Computed values

We ran r²SCAN on Ca2O3Zn (C2/c) and found that its shear modulus is 47 GPa and its Young's modulus is 122 GPa. When EuGe2-type Ge2Sr is calculated with r2SCAN+rVV10, the shear modulus is 34 GPa and the Young's modulus is 84 GPa. When Cd2O7Ta2 (C2/m) is calculated with r²SCAN, the shear modulus is 28 GPa and the Young's modulus is 77 GPa. When CuInS5Zn3 (Cm) is calculated with r²SCAN, the shear modulus is 31 GPa and the Young's modulus is 82 GPa. We ran r2SCAN+rVV10 on K2Te4Zn3 (Ibam) and found that its shear modulus is 9 GPa and its Young's modulus is 25 GPa. We ran r2SCAN+U on Magnéli phase O9V5 and found that its shear modulus is 91 GPa and its Young's modulus is 236 GPa. When KBiGeTe3 (P3m1) is calculated with r²SCAN, the shear modulus is 20 GPa and the Young's modulus is 49 GPa. We ran r2SCAN+rVV10 on In2TaTi3 (P4/mmm) and found that its shear modulus is 56 GPa and its Young's modulus is 145 GPa. When Ag2MgSnSeS3 (Cm) is calculated with r2SCAN+rVV10, the shear modulus is 13 GPa and the Young's modulus is 37 GPa. When orthorhombic GeSr2 (Pnma) is calculated with r²SCAN, the shear modulus is 18 GPa and the Young's modulus is 45 GPa. We ran r2SCAN+U+rVV10 on Li3Ni5O10 (P1) and found that its shear modulus is 67 GPa and its Young's modulus is 167 GPa. When Ge2Ta3 (P4/mbm) is calculated with r²SCAN, the shear modulus is 98 GPa and the Young's modulus is 254 GPa.